DFT results

Calculations on CuTiZr (P4/nmm) with MACE-MPA-0 (machine-learned potential) yield a Hill-averaged shear modulus G_H of 37.99 GPa, an E_VRH of 101.4 GPa, a single-crystal elastic constant C11 of 142.1 GPa, a single-crystal elastic constant C12 of 65.51 GPa, a single-crystal elastic constant C13 of 91.38 GPa and a single-crystal elastic constant C33 of 139.0 GPa.

With DFT (PBEsol), we obtain for Sc4Tl3InSe8 (R-3m) a Hill-averaged shear modulus G_H of 28.77 GPa, an E_VRH of 72.27 GPa, a single-crystal elastic constant C11 of 85.91 GPa, a single-crystal elastic constant C12 of 24.83 GPa, a single-crystal elastic constant C13 of 32.80 GPa and a single-crystal elastic constant C33 of 92.38 GPa.